Computed values

TaN [P-6m2], Fe diffusion by exchange with a vacancy, substitutional on the Ta site, paired with V_Ta; RPBE on r2SCAN geometries (remark: not checked against measurements); solute-vacancy binding energy (positive if they attract): 0.35 eV
m-ZrO2, Nb_Zr defect, charge -1, spin 1, about C1 symmetry, nucleus: Zr with 7 O at 2.07 to 2.26 Å, 3.43 Å from the atom with the most spin; DD-PBE0 on HSE06 geometries (remark: not checked against measurements); quadrupole coupling eQVzz/h of ⁹¹Zr: -20.4 MHz
ZnF2(110), reaction Zn* + 2 F* + 2 Htfac(g) → Zn vacancy + Zn(tfac)2(g) + 2 HF(g) (tfac = trifluoroacetylacetonate) at a top Zn atom (originally bonded to 5 F), 1.65 nm² cell; HSE06-D3(BJ)//r2SCAN+rVV10 (remark: r2SCAN+rVV10 missed its lab check on which materials etch); overall reaction energy per atom removed: 2.42 eV
corundum (Al2O3), Ca_Al-Ca_Al, charge -1, spin 1/2, about C1 symmetry, nucleus: Al with 6 O at 1.84 to 1.99 Å, 1.85 Å from the atom with the most spin; hybrid DFT (HSE06) (remark: the isotropic part lacks core polarization); isotropic ²⁷Al hyperfine coupling a: -12.1 MHz; axial ²⁷Al hyperfine coupling b (A∥ = a + 2b): 1.00 MHz
H2O* → OH* + H* on Rh(111) precovered with 1.3 hfac nm⁻², 1.57 nm² cell, hfac: hexafluoroacetylacetonate; RPBE//rev-vdW-DF2 (remark: any barrier to entering the layer is left out); energy of the transition state relative to the gas-phase reactant: 0.93 eV
the third transition state in the aqueous cleavage of the Si-N bond of Si(OH)3-NH2 (a cluster model of silicon nitride) by HF2⁻, no further explicit waters, etchant at 1 mol/L, associative path; at this point: Si-N breaks; ωB97M-V/SMD//B3LYP-D4; Si-N Wiberg bond order (bond to the leaving group): 0.19; intrinsic atomic orbital charge on the central Si: 1.93 e; intrinsic atomic orbital charge on the leaving N: -0.82 e
near-interface N–H complex (N on the Si site) in HfO2/Si(001), 1.8 Å deep in Si, interface 1, top HfO2/Si(001) interface; hybrid DFT (HSE06) (remark: one site in one model; a metastable level; the passivant doesn't stay bonded at the defect; includes a wider rearrangement of the stack; this method missed its lab check); transition level above valence band of Si (+2/+1): 0.02 eV
bond-breaking step CH3OH* → CH3O* + hydrogen adatom on molybdenum (321) with a preadsorbed N(CH3)2 density of 3.6 nm⁻², slab area 1.11 × 10⁻¹⁴ cm² per cell; harmonic transition-state theory on rev-vdW-DF2 (remark: this method missed its lab check on clean surfaces' barriers); log10 of the forward rate constant in s⁻¹ (200 °C): 12.1; log10 of the forward rate constant in s⁻¹ (300 °C): 12.2; log10 of the forward rate constant in s⁻¹ (400 °C): 12.3; log10 of the backward rate constant in s⁻¹ (300 °C, per site at unit coverages): -4.0
non-crystalline In-Zn oxide of metal composition In:Zn = 2:1, Zn atom (bonded to 4 O at 1.89 to 2.04 Å), melt-quench model no. 5, without defects; r2SCAN with semicore states (remark: such values missed their lab check; a learned potential made the glass); quadrupole coupling C_Q of ⁶⁷Zn: 45.3 MHz
an O vacancy holding one H in amorphous In-Ti oxide (In:Ti = 5:1); DFT (r2SCAN) (remark: a learned potential made the glass; not checked against measurements; leaves out levels buried in the valence band; some of its traps are shallow in r2SCAN, and may ionise in a larger cell); standard deviation over sites of the filled Kohn-Sham defect level (charge -1): 0.21 eV
amorphous In-Ga-Zn oxide (In:Ga:Zn = 2:1:3), O atom (bonded to 1 In, 1 Ga and 1 Zn; 2.93 Å from the defect) at an O vacancy holding one H (charge -1; as H on metal; the missing O was bonded to 2 In, 1 Ga and 1 Zn; nearest metals In at 1.8 Å, In at 2.2 Å, Ga at 2.4 Å, Zn at 2.8 Å and Zn at 3.4 Å); DFT (r2SCAN) (remark: not checked against measurements; a learned potential made the glass; it may ionize in a larger cell; metals trap two of the electrons, and in HSE06 such forms are almost never as stable as charge +1; includes a lasting rearrangement of the glass; without the cell's charged background, about 0.2 eV higher per unit of positive charge; with the core hole its sign may differ); initial-state O 1s binding-energy shift (relative to its element's mean in the defect-free film): 0.06 eV; initial-state O 1s binding-energy shift (relative to the same atom without the defect): 0.15 eV
rutile GeO2, Os_Ge defect, M_tot = 3 μ_B at q = +1, M_tot = 2 μ_B at q = 0; DD-r2SCAN (remark: the spin is unsure); mass-weighted displacement ΔQ between the charge states (+1/0): 0.99 amu^½ Å; largest displacement of an atom between the charge states (+1/0): 0.05 Å
ZnTe, Ge_Zn defect, charge state q = 0; DFT (r2SCAN); displacement of Ge from the lattice site: 0.00 Å
GaN, B_Ga-Al_Ga, charge +1, Cs symmetry, local vibrational mode: the 9th highest of 10 found about its light atoms, in a phonon gap; DFT (r2SCAN) (remark: its lab check passed, but had no case like this; further local modes may be missing); harmonic wavenumber: 395 cm-1
Si dangling bond backed by two Si and one O, with the dangling-bond Si swapped for P, near the HfSiO4 interface on Si(001), 0.7 Å deep in Si, interface 1, top HfSiO4/Si(001) interface; HISS (remark: one site in one model; shallow levels aren't counted); stable charge across the gap of Si: 0.00 e
sinoite (Si2N2O), Cr_Si defect, charge +1, spin 1/2, about C1 symmetry, nucleus: Cr with 1 O at 1.70 Å and 3 N at 1.75 to 1.77 Å, part of the defect and with the most spin; PBEsol on HSE06 geometries (remark: not checked against measurements); quadrupole coupling eQVzz/h of ⁵³Cr: -18.3 MHz
non-crystalline Ga-Zn oxide of metal composition Ga:Zn = 5:1, Ga atom (neighbours O at 1.92, 1.98, 2.00, 2.01 and 2.06 Å; H at 1.64 Å; nearest metal Ga at 2.74 Å; 1.64 Å from the defect) at interstitial H (charge -1; as H on metal; nearest metals Ga at 1.6 Å, Ga at 1.7 Å, Ga at 2.8 Å, Ga at 3.0 Å and Ga at 3.1 Å); r2SCAN ΔSCF (remark: not checked against measurements; a learned potential made the glass; usually not the lowest form at this charge; without the cell's charged background, about 0.2 eV higher per unit of positive charge); core-level Ga 2p binding-energy shift (relative to its element's mean in the defect-free film): -0.55 eV
β-Si3N4(0001) with 6.0 NH2 and 6.0 NH per nm², etch step (*N)2(*NH)HfF + HF(g) + H2O(g) → (*N)2HfF2···*NH2 + H2O(g) (HF adding across the Hf-N back bond (to *NH), with H2O as the proton's relay; Hf in place of the reacting Si atom; the site also has a dative bond to *NH), 1.50 nm² cell; rev-vdW-DF2//r2SCAN+rVV10 (remark: not checked against measurements); co-adsorption energy of both molecules before reaction (negative if bound): -1.41 eV
gas-phase proton-transfer reaction Ta(CH3)2Cl2F + HF → Ta(CH3)Cl2F2 + CH4; ωB97M-V//ωB97X-D3(BJ) (remark: this method missed its lab check on activation energies); activation enthalpy at 298 K (from separated reactants, singlet path): 11.6 kJ/mol
rhombohedral LaAlO3 [R-3c], N_O-Mg_Al, charge +4, C1 symmetry, local vibrational mode: the highest of 4 found about its light atoms, mainly a stretch of O-N; DFT (r2SCAN) (remark: its lab check passed, but had no case like this); harmonic wavenumber: 1181 cm-1; harmonic wavenumber (¹⁵N in place of ¹⁴N at the defect's N): 1158 cm-1; harmonic wavenumber (¹⁸O in place of ¹⁶O at an O 1.29 Å from the defect's N): 1160 cm-1
perovskite CaTiO3:Na,F (1 Na_Ca + 1 F_O per 8 f.u.), Pm-symmetry configuration, lowest in energy of those found, stress σ = 0, pseudocubic directions with c ≥ b ≥ a; DFT (PBEsol) (remark: not checked against measurements; the perovskite cell's tilts and polarity may come from its cation order; includes local shifts around the defects); mean polar displacement of Ti along a: 0.027 Å; mean polar displacement of Ti along b: 0.000 Å; mean polar displacement of Ti along c: 0.095 Å
Pt grain-boundary diffusion in the (11-21)[1-100] symmetric tilt GB of HCP Ru; DFT (PBEsol) (remark: the same calculation in r2SCAN missed its lab check); energy of the substitutional Pt above the most stable state of Pt there: 0.00 eV; energy of the pair of substitutional Pt and a vacancy on Ru sites above the most stable state of Pt there: 1.91 eV
*CH3Br → *CH3 + *Br on Mo5Si3(110) (Si-terminated); harmonic transition-state theory on RPBE//rev-vdW-DF2; log10 of the backward rate constant in s⁻¹ (300 °C, per site at unit coverages): -2.0; log10 of the reaction probability per collision from the gas (300 °C): -4.9
oxidation of SiF3-SiH3 (a cluster analogue of silicon) at its Si-Si linkage by H2O2 plus HCl in aqueous media, 3 additional explicit water molecules, 1 M preassociated etchant, stepwise oxidation; ωB97M-V/C-PCM//B3LYP-D4 (remark: this method missed its lab check; the change with temperature is unreliable); log10 of the Eyring rate per bond in s⁻¹ (80 °C, 1 mol/L of preassociated etchant): 0.6
InP, Si_In-O_P, charge 0, Cs symmetry, local vibrational mode: the 2nd highest of 8, an asymmetric P-Si-P stretch; RPBE at r2SCAN's lattice; harmonic wavenumber (64-site cell, one k-point): 442 cm-1
reaction Ir(C2H4)2(acac)* → Ir(C2H4)2* + acac* on Ir(211) precovered with 1.6 acac per nm², 1.82 nm² cell, acac: acetylacetonate; harmonic transition-state theory on r2SCAN+rVV10//rev-vdW-DF2 (remark: the same calculation in rev-vdW-DF2 missed its lab check on clean surfaces' barriers; the layer has a lower arrangement that the search missed; the layer rearranges into a higher form than its reference, and a lower one may exist; the search may have missed a lower arrangement of the layer; DFT didn't follow the whole path; may be too fast, as any rise to the separated fragments isn't counted); log10 of the forward rate constant in s⁻¹ (200 °C): 10.2; log10 of the forward rate constant in s⁻¹ (300 °C): 10.3; log10 of the forward rate constant in s⁻¹ (400 °C): 10.4; log10 of the reaction probability per collision from the gas (300 °C, if the layer doesn't block it): 0.0
•As≡Ga3 dangling bond with an added H, near the interface of HfO2 on GaAs(110), 1.1 Å inside GaAs from its lower (110) interface with HfO2 (interface 2); HISS (remark: one site in one model; one charge is only metastable; a lower structure may be missing; a nearby site is lower; a lower state of another sort isn't counted; includes a wider rearrangement of the stack; its depth differs with its charge; the same calculation in HSE06 missed its lab check); transition level above valence band of GaAs (0/-2): 1.74 eV
bare TiN(100), one impact of a neutral 50 eV Ar atom, incident at 75° from the normal, on a line that passes 1.24 Å from N at the top and 1.97 Å from Ti 0.2 Å below the top, slab at 0 K, at the moment of the greatest force on the projectile; DFT (r2SCAN) (remark: not checked against measurements; one trajectory, not a mean); potential energy (relative to the slab at rest and the projectile far away): 5.03 eV
amorphous In-Zn oxide (In:Zn = 1:3), O atom (bonded to 1 In and 3 Zn; 2.99 Å from the defect) at an O vacancy (charge +2; the missing O was bonded to 2 In and 1 Zn; nearest metals In at 2.4 Å, In at 2.4 Å, Zn at 2.7 Å, Zn at 3.0 Å and Zn at 3.4 Å); HSE06 on r2SCAN geometries (remark: such values missed their lab check; a learned potential made the glass); quadrupole coupling C_Q of ¹⁷O: 2.44 MHz
CH4 on GaAs(100)-(2×2) whose outermost layer consists of As-S pairs, non-dissociative adsorption, θ = 0.78 nm⁻²; ωB97M-V//r2SCAN+rVV10 (remark: not checked against measurements); adsorption energy (negative if bound): -0.24 eV
non-crystalline Ga-Zn oxide of metal composition Ga:Zn = 2:1, O atom (bonded to 1 Ga and 2 Zn; 3.15 Å from the defect) at an O vacancy with one H 2.3 Å away (charge -1; as H on metal; the missing O was bonded to 2 Ga and 1 Zn; the metals nearest to the vacant site are Zn at 1.2 Å, Ga at 1.7 Å, Ga at 2.5 Å, Ga at 3.0 Å and Ga at 3.1 Å); DFT (r2SCAN) (remark: such values missed their lab check; a learned potential made the glass; metals trap two of the electrons); quadrupole coupling C_Q of ¹⁷O: 5.27 MHz; field-gradient asymmetry η: 0.44
amorphous InGaZnO4 (cooled at 270 K/ps), O atom (neighbours Ga at 1.88 Å (which has 4 O), Ga at 2.04 Å (5 O), In at 2.22 Å (6 O), In at 2.49 Å (5 O)), defect-free, quenched sample 5, rearranged to a lower form, 1 eV broadening, energy scale calibrated to ZnO's measured peak; LAK with a full core hole on r2SCAN geometries (remark: such values missed their lab check; a learned potential made the glass); onset of the O K-edge absorption (where the cross-section reaches 0.25 Mb): 531.97 eV; centroid of the O K-edge absorption (over 528 to 548 eV): 538.47 eV; peak energy of the O K-edge absorption (1st of 2 peaks): 534.2 eV; peak energy of the O K-edge absorption (2nd of 2 peaks): 536.6 eV